The (100) face of Y<sub>2</sub>MnAsO<sub>8</sub> (space group I-4m2) (7.1 Å film) was studied in r2SCAN+rVV10, where its ionization energy equals 6.4 eV.
The (100) facet of thorium(IV) chloride (ThCl<sub>4</sub>) (space group No. 88) (slab thickness = 6.4 Å) was studied in r2SCAN+D4 (remark: doubtful: the cells may differ in a second way, such as a distortion that only some of them made, so their differences needn't come from the stated change), where its ionization energy equals 8.5 eV.
Pb3SSeTe(010) surface (space group P2_1/m, #11) (8.7-Å-thick slab) was studied in r2SCAN, where its ionization energy equals 5.0 eV.
the Cs<sub>2</sub>SbOF<sub>5</sub> (100) surface (space group No. 107) (slab thickness = 12.6 Å) was studied in r2SCAN+D3(BJ), where its ionization energy equals 6.3 eV.
The (001) facet of calcium peroxide (CaO<sub>2</sub>) (space group No. 71) (slab thickness = 6.8 Å) was studied in r2SCAN, where its ionization energy equals 3.9 eV.
Within r2SCAN+D3(BJ)-ATM+SOC, a sheet of Pt2STe3 (space group C2/m) (1 layer) is found to have an ionization energy of 4.7 eV.
Within HISS+SOC, the NbAl<sub>2</sub>KO<sub>6</sub> (001) surface (space group No. 15) (slab thickness = 11.3 Å) is found to have an ionization energy of 7.4 eV.
the Al<sub>3</sub>InPAs<sub>3</sub> (11-20) surface (space group No. 156) (slab thickness = 6.1 Å) was studied in r2SCAN, where its ionization energy equals 5.7 eV.
Within r2SCAN, the CdPb<sub>2</sub>STe<sub>2</sub> (11-20) surface (space group No. 164) (slab thickness = 10.8 Å) is found to have an ionization energy of 4.9 eV.
Within HSE06, the ScSeS (100) surface (space group No. 4) (slab thickness = 14.7 Å) (remark: doubtful: the cells may differ in a second way, such as a distortion that only some of them made, so their differences needn't come from the stated change) is found to have an ionization energy of 5.0 eV.
the orthorhombic copper cadmium germanium selenide (010) surface (slab thickness = 13.7 Å) was studied in SOGGA, where its ionization energy equals 4.8 eV.
A nanosheet of Hf<sub>4</sub>S<sub>7</sub>Se (space group No. 8) (1-layer-thick film) was studied in r2SCAN+rVV10, where its ionization energy equals 6.5 eV.